Formula; Case; Theory; Remark; Isotropic ⁶⁹Ga hyperfine coupling a [MHz]; Axial ⁶⁹Ga hyperfine coupling b (A∥ = a + 2b) [MHz]
wurtzite GaN; Tc on Ga's site, charge +1, spin 1/2, about Cs symmetry, nucleus: Ga with 4 N at 1.93 to 1.98 Å, 3.15 Å from the atom with the most spin, mean of 4 alike; r2SCAN on HSE06 geometries; "the isotropic part lacks core polarization; in a test radical the isotropic part was over 25% off the all-electron value"; 24.2; 2.00